Calculated properties

crystal & symmetry & case & functional & result \\
\hline
In3WO6 & R-3 & - & r2SCAN+U & largest atomic moment 1.53 μB; magnetisation 0.00 T; lead of parallel spins over the best other order -149 meV per magnetic atom \\
As2GeS & P-3m1, trigonal & - & HSE06 & calculated band gap 0.00 eV \\
CoN4VY2 & P21/c, monoclinic & - & r²SCAN & size of the spin polarisation at Fermi level 63 %; lead of parallel spins over the best other order 22 meV per magnetic atom \\
Fe8Ga4V3W & Pm-3m, cubic & - & r²SCAN & volume 12.3 Å³/atom \\
L10 GaMn & - & - & r²SCAN & shear modulus 67 GPa; Young's modulus 165 GPa \\
Pt2Sb3V & Pm, monoclinic & - & r2SCAN+rVV10 & largest atomic moment 1.66 μB; magnetisation 0.00 T; size of the spin polarisation at Fermi level 0.00 % \\
SrYPd2Bi3 & P21/m & - & r²SCAN & density 8.79 g/cm³; energy above competing phases 34 meV/atom; cohesive energy 3.79 eV/atom; states at Fermi level 0.29 per eV per atom \\
Co6LiP4 & P-6m2, hexagonal & - & r²SCAN & bulk modulus 211 GPa \\
Mn2Pd3S6 & R-3m, rhombohedral & - & r²SCAN & states at Fermi level 0.18 per eV per atom \\
zircon-type ScPO4 & I41/amd & (100) surface & r²SCAN & ionization potential 7.93 eV \\
CuNi2Pd3 & P4mm, tetragonal & - & r²SCAN & bulk modulus 188 GPa \\
O4ThV & I41/amd, tetragonal & - & HSE06 & calculated least direct gap 2.55 eV; density 6.62 g/cm³; energy above competing phases 9 meV/atom \\